Simulation summary

optB88-vdW//rev-vdW-DF2 gives SiF₂ adsorbed on Ni-terminated δ-Ni₂Si(100) (axes b < a < c) (remark: the same calculation in rev-vdW-DF2 missed its lab check) an adsorption energy (negative if bound) of -2.18 eV and a formation energy (against HF(g), SiH4(g) and H2(g)) of -3.37 eV.

BEEF-vdW on rev-vdW-DF2 geometries predicts that an ordered monolayer of the alkene C14H28 (Si-H* + R-CH=CH2 → Si-CH2CH2R*, R = dodecyl) on H-passivated Si(111) surface with one H per top-layer Si (coverage 3.13 molecules nm⁻², 2 per surface cell) (remark: this kind of calculation missed its lab check; such changes were mostly too negative) has a change in work function on coating (the step in the vacuum level, with no band bending) of -0.67 eV.

HSE06 on r2SCAN geometries predicts that the Lomer edge dislocation in BAs (space group F-43m) (Burgers vector 1/2⟨110⟩, line along ⟨110⟩, glide plane (001), core structure: 5/7 ring, dipole array with cores 16 Å apart) (remark: this method missed its lab check; the crystal between the cell's cores is strongly sheared) has a highest filled level above the bulk valence band (over both cores, with a bulk gap of 1.84 eV) of 0.27 eV and a lowest empty level above the bulk valence band (over both cores, with a bulk gap of 1.84 eV) of 1.30 eV.

scalar-relativistic Hartree-Fock gives a neutral B atom interacting with a neutral C atom in vacuum (energy: CM frame, scattering: classical, potential: repulsive part, state: lowest found) (remark: not checked against measurements) a momentum-transfer cross section (at 100 eV) of 1.08 Å², a momentum-transfer cross section (at 300 eV) of 0.455 Å², a momentum-transfer cross section (at 1000 eV) of 0.157 Å² and a momentum-transfer cross section (at 3000 eV) of 0.0471 Å².

r2SCAN on r2SCAN+rVV10 geometries predicts that an N atom (in C6H18N3Ti; bonded to 2 C and Ti; accepting an H bond from O; one of 3 alike) of the adsorbed product of the step O-H* + Ti(NMe2)4 → O-Ti(NMe2)3* + HNMe2 on amorphous Ta₂O₅ with 4.7 OH groups/nm² (areal coverage of 0.79 per square nanometer) (remark: one small patch, and a learned potential made the glass; the surface is metastable, as it has a lower form; the product may have lower forms) has a Bader charge of N (ground state) of -1.25 e, a Bader charge of N (with the core hole, counting its charge) of -1.20 e, an adsorbate's gain of Bader electrons with the core hole (which overstates the charge transfer) of 0.18 and a range of the initial-state N 1s shifts over the like atoms (highest less lowest) of 0.37 eV.

DD-PBE0 on HSE06 geometries predicts that the Co(Hf) defect in baddeleyite-type hafnium oxide (charge -1, spin 2, about C1 symmetry, nucleus: O with 1 Co at 1.93 Å and 2 Hf at 2.07 to 2.12 Å, 1.93 Å from the atom with the most spin) has an isotropic ¹⁷O hyperfine coupling a of -18.3 MHz, an axial ¹⁷O hyperfine coupling b (A∥ = a + 2b) of 4.05 MHz, a quadrupole coupling eQVzz/h of ¹⁷O of -2.65 MHz and a net spin on the atom (in its Voronoi cell) of 0.188 electrons.

GGA-PBEsol gives the band of the N-H stretch of weakly hydrogen-bonded NH bonded to two Si (one mode per cell) at the reacting site after the step N-MoF5* + N2H4 → N-MoF4(NHNH2)* + HF (earlier: MoF6 binds at N-H and loses F as HF; one surface proton had also moved) on β-Si₃N₄(0001) with 6.0 NH₂/nm² and 6.0 NH/nm² (lateral cell size 1.5 nm²) (remark: the product may have lower forms) a mean length of the stretching bonds of 1.029 Å.

r2SCAN+rVV10 gives one Mg atom on free-standing pristine monolayer 1T-PtSe2 (remark: this method missed its lab check; may not be converged) a binding energy (at its deepest site, against the free atom, positive if bound) of 1.88 eV, an energy relative to the free atom (at the transition state for passing through) of 0.02 eV, an energy relative to bulk Mg (at its deepest site) of -0.06 eV and an energy relative to bulk Mg (at the transition state for passing through) of 1.83 eV.